Task: estimate the RPBE result for the B_Si substitutional defect at the (011) twin boundary in C54-type TiSi₂ (1.13 nm² of boundary area per solute atom, cell axes in order of increasing length a, b, c) (remark: not checked against measurements; the fracture surfaces are metastable).
Answer: solute-induced change in the work of separation per solute atom in the Rice-Wang model, lowest-energy site on either fracture surface (negative = embrittling) -1.09 eV

Q: What does r²SCAN give for interstitial O at the (211) twin boundary in C11b MoSi2 (one solute atom per 0.85 nm²) (remark: not checked against measurements)?
A: The Rice-Wang change in work of separation per solute atom, solute left in its as-cleaved position (negative if embrittling) is -1.90 eV, the change in the Griffith work of interfacial separation due to the solute (solute left at the site where cleavage finds it) is -0.36 J/m2 and the ΔE_FS, interstitial solute from bulk MoSi₂ to the cleaved surface, solute not relocated after cleavage (negative if bound) is -4.12 eV.

Task: estimate the r²SCAN result for Sn segregant at the coincidence interface between Mo(110) and β-Si₃N₄(0001) (Γ = 1/1.05 atoms/nm², 15:2 interface supercell, twisted by 19.5°, Si₃N₄ lattice strained 3.6% and 1.5%) (remark: this method missed its lab check; an idealized interface, with no sites tried inside the Si3N4; the fracture surfaces are metastable).
Answer: solute-induced change in the work of separation per solute atom in the Rice-Wang model, solute on the Mo side after fracture (negative = embrittling) -1.33 eV and change in ideal work of separation per area, solute remaining on the Mo surface -0.20 J/m2

Task: estimate the GGA-PBEsol result for interstitial N at the coincidence interface of Si-terminated NiSi2(111) with Si-terminated 3C-SiC(111) (one solute atom per 1.13 nm², matched at 9:13 surface cells, rotated by 13.9°, SiC strained by 2.9% and 2.9%) (remark: the same calculation in r2SCAN missed its lab check; an idealized interface, with no sites tried inside the SiC; the conductor would break within itself first; includes a transfer of charge that parted faces wouldn't have).
Answer: Rice-Wang embrittlement energy per solute atom, signed negative for embrittlers and positive for cohesion enhancers, solute ending up on the SiC fracture surface -1.13 eV

Task: estimate the GGA-PBEsol result for C substituting for Si at the coincidence interface of tetragonal WSi2(110) with Si-terminated 3C-SiC(111) (one solute atom per 0.71 nm², matched at 4:9 surface cells, rotated by 0.2°, SiC strained by -1.7% and -2.5%) (remark: the same calculation in r2SCAN missed its lab check; an idealized interface, with no sites tried inside the SiC; a lower, rearranged form isn't counted; includes a transfer of charge that parted faces wouldn't have).
Answer: Rice-Wang embrittlement energy per solute atom, signed negative for embrittlers and positive for cohesion enhancers, solute ending up on the SiC fracture surface -0.38 eV

Q: What does r²SCAN give for interfacial H in the Rh(111)/N-TaN(0001) coincidence interface (N-terminated TaN, WC structure type) (Γ = 1/1.00 atoms/nm², 16:13 interface supercell, twisted by 13.9°, TaN lattice strained 1.5% and 1.5%) (remark: this method missed its lab check; an idealized interface, with no sites tried inside the TaN; the host has moments that may be an artifact; the fracture surfaces are metastable)?
A: The Rice-Wang embrittlement energy per solute atom, signed negative for embrittlers and positive for cohesion enhancers, solute ending up on the TaN fracture surface is -1.32 eV and the areal change in work of separation caused by the solute (negative if embrittling), solute on the TaN fracture surface is -0.21 J/m2.

Q: What does r²SCAN give for Cu substituting for Co at the coincidence interface of Si-terminated CoSi2(111) with β-Si3N4(0001) (Γ = 1/0.49 atoms/nm², 4:1 interface supercell, twisted by 0°, Si₃N₄ lattice strained -1.2% and -1.2%) (remark: this method missed its lab check; an idealized interface, with no sites tried inside the Si3N4; the fracture surfaces are metastable)?
A: The Rice-Wang embrittlement energy per solute atom, signed negative for embrittlers and positive for cohesion enhancers, solute ending up on the CoSi₂ fracture surface is -0.10 eV and the areal change in work of separation caused by the solute (negative if embrittling), solute on the CoSi₂ fracture surface is -0.03 J/m2.

Task: estimate the GGA-PBEsol result for Al substituting for Co at the Σ9 (221)[1-10] symmetric tilt grain boundary in fluorite CoSi2 (solute coverage of one atom per 1.27 nm²) (remark: not checked against measurements; the fracture surfaces are metastable).
Answer: solute-induced change in the work of separation per solute atom in the Rice-Wang model, lowest-energy site on either fracture surface (negative = embrittling) -1.05 eV

Q: What does RPBE give for Mn at the coincidence interface of Rh(111) with β-Si3N4(0001) (one solute atom per 1.56 nm², matched at 25:3 surface cells, rotated by 30°, Si3N4 strained by 2% and 2%) (remark: the same calculation in r2SCAN missed its lab check; an idealized interface, with no sites tried inside the Si3N4)?
A: The solute-induced change in the work of separation per solute atom in the Rice-Wang model, solute on the Rh side after fracture (negative = embrittling) is 0.19 eV.

Task: estimate the GGA-PBEsol result for substitutional P on Al sites at the RuAl(110)/3C-SiC(111) interface (Si-terminated SiC) (Γ = 1/1.64 atoms/nm², 13:20 interface supercell, twisted by 16.1°, SiC lattice strained 0.8% and -1.3%) (remark: the same calculation in r2SCAN missed its lab check; an idealized interface, with no sites tried inside the SiC).
Answer: Rice-Wang embrittlement energy per solute atom, signed negative for embrittlers and positive for cohesion enhancers, solute ending up on the RuAl fracture surface -0.10 eV

Task: estimate the r²SCAN result for substitutional Si on the Ir site at the Σ3 (112)[11̄0] symmetric tilt grain boundary of CsCl-type IrAl (solute coverage of one atom per 0.88 nm²) (remark: not checked against measurements).
Answer: solute-induced change in the work of separation per solute atom in the Rice-Wang model, lowest-energy site on either fracture surface (negative = embrittling) -3.45 eV, change in work of separation per unit area (solute at its most stable site on either fracture surface) -0.63 J/m2 and free-surface segregation energy ΔE_seg^FS in IrAl, relative to the solute on a substitutional bulk site, for the most stable site on either fracture surface (negative = segregation favored) -4.60 eV

Q: What does GGA-PBEsol give for N at the Σ13 symmetric tilt grain boundary of fcc Cu with boundary plane (510) and tilt axis [001] (solute coverage of one atom per 0.98 nm²) (remark: only its sign in r2SCAN was checked against measurements)?
A: The Rice-Wang change in work of separation per solute atom, solute left in its as-cleaved position (negative if embrittling) is -0.53 eV.

Q: What does GGA-PBEsol give for Al at the Ir Σ3 (111)[11̄0] symmetric tilt GB (fcc) (solute coverage of one atom per 0.77 nm²) (remark: only its sign in r2SCAN was checked against measurements)?
A: The solute-induced change in the work of separation per solute atom in the Rice-Wang model, lowest-energy site on either fracture surface (negative = embrittling) is -0.12 eV.

Q: What does GGA-PBEsol give for O dopant at the coincident-lattice interphase boundary between Cu(111) and body-centred cubic Ta(110) (A = 0.78 nm² per solute, coincidence lattice of 14:10 surface meshes, azimuthal rotation 10.2°, Ta strained by 3.1% and -2.7%) (remark: the same calculation in r2SCAN missed its lab check; an idealized interface, with no sites tried inside the Ta; the conductor would break within itself first)?
A: The solute-induced change in the work of separation per solute atom in the Rice-Wang model, solute on the Cu side after fracture (negative = embrittling) is 2.30 eV.

Task: estimate the GGA-PBEsol result for Cl substituting for Co at the coincidence interface of B20 CoSi(001) with O-terminated α-quartz SiO2(0001) (one solute atom per 1.54 nm², matched at 8:7 surface cells, rotated by 0°, SiO2 strained by 2.9% and 1.8%) (remark: the same calculation in r2SCAN missed its lab check; an idealized interface, with no sites tried inside the SiO2; the partner has distorted; the host has moments that may be an artifact; the interface was relaxed in a higher electronic state; the fracture surfaces are metastable; the conductor would break within itself first; the bare oxygen-rich face may have a lower form).
Answer: Rice-Wang embrittlement energy per solute atom, signed negative for embrittlers and positive for cohesion enhancers, solute ending up on the CoSi fracture surface -0.99 eV

Q: What does RPBE give for Bi at the coincidence interface of Cu(111) with Ru(0001) (one solute atom per 0.72 nm², matched at 13:12 surface cells, rotated by 16.1°, Ru strained by -2.7% and -2.7%) (remark: the same calculation in r2SCAN missed its lab check; an idealized interface, with no sites tried inside the Ru; the conductor would break within itself first)?
A: The solute-induced change in the work of separation per solute atom in the Rice-Wang model, solute on the Ru side after fracture (negative = embrittling) is -2.49 eV.

Task: estimate the r²SCAN result for RhAl (CsCl prototype), Σ3 (112)[11̄0] symmetric tilt GB, C interstitial (solute coverage of one atom per 0.87 nm²) (remark: not checked against measurements).
Answer: Rice-Wang change in work of separation per solute atom, solute left in its as-cleaved position (negative if embrittling) -0.09 eV, change in the Griffith work of interfacial separation due to the solute (solute left at the site where cleavage finds it) -0.02 J/m2 and ΔE_FS, interstitial solute from bulk RhAl to the cleaved surface, solute not relocated after cleavage (negative if bound) -2.14 eV

Task: estimate the GGA-PBEsol result for P at the bcc Mo Σ13 (510)[001] symmetric tilt boundary (solute coverage of one atom per 0.76 nm²) (remark: only its sign in r2SCAN was checked against measurements).
Answer: solute-induced change in the work of separation per solute atom in the Rice-Wang model, lowest-energy site on either fracture surface (negative = embrittling) -0.79 eV

Task: estimate the GGA-PBEsol result for Al segregated at the Σ5 (310)[001] symmetric tilt grain boundary in fcc Rh (solute coverage of one atom per 0.91 nm²) (remark: only its sign in r2SCAN was checked against measurements).
Answer: Rice-Wang change in work of separation per solute atom, solute left in its as-cleaved position (negative if embrittling) 0.07 eV

Task: estimate the GGA-PBEsol result for Cu substituting for Al at the coincidence interface of Al3Sc(111) with N-terminated TiN(111) (one solute atom per 0.87 nm², matched at 1:4 surface cells, rotated by 0°, TiN strained by -3.4% and -3.4%) (remark: the same calculation in r2SCAN missed its lab check; an idealized interface, with no sites tried inside the TiN; the conductor would break within itself first).
Answer: Rice-Wang embrittlement energy per solute atom, signed negative for embrittlers and positive for cohesion enhancers, solute ending up on the Al₃Sc fracture surface 0.39 eV

Q: What does RPBE give for substitutional Mg at the Ni site of the Σ5 (310)[001] symmetric tilt grain boundary in CsCl-type NiAl (solute coverage of one atom per 0.78 nm²) (remark: not checked against measurements)?
A: The Rice-Wang change in work of separation per solute atom, solute left in its as-cleaved position (negative if embrittling) is -1.25 eV.

Task: estimate the RPBE result for B substituting for Si at the coincidence interface of B20 CoSi(001) with Ta-terminated WC-type TaN(0001) (one solute atom per 1.54 nm², matched at 8:21 surface cells, rotated by 0°, TaN strained by -0.5% and -1.5%) (remark: the same calculation in r2SCAN missed its lab check; an idealized interface, with no sites tried inside the TaN; the interface was relaxed in a higher electronic state; the host has moments that may be an artifact; the conductor would break within itself first).
Answer: Rice-Wang embrittlement energy per solute atom, signed negative for embrittlers and positive for cohesion enhancers, solute ending up on the TaN fracture surface 1.96 eV

Q: What does r²SCAN give for As substituting for Si at the coincidence interface of C54 TiSi2(001) with bcc Ta(110) (area per solute atom 1.18 nm², surface unit cell ratio 6:15, rotation angle 10.7°, Ta strain 1.6% and 0.2%, axis convention a < b < c) (remark: this method missed its lab check; an idealized interface, with no sites tried inside the Ta; the conductor would break within itself first)?
A: The solute-induced change in the work of separation per solute atom in the Rice-Wang model, solute on the Ta side after fracture (negative = embrittling) is -0.92 eV and the change in ideal work of separation per area, solute remaining on the Ta surface is -0.12 J/m2.

Q: What does GGA-PBEsol give for nickel segregated at the Mo(001)∥TiN(001) coincidence interface (Γ = 1/0.79 atoms/nm², 8:9 interface supercell, twisted by 45°, TiN lattice strained -0.7% and -0.7%) (remark: the same calculation in r2SCAN missed its lab check; an idealized interface, with no sites tried inside the TiN)?
A: The solute-induced change in the work of separation per solute atom in the Rice-Wang model, solute on the Mo side after fracture (negative = embrittling) is 1.06 eV.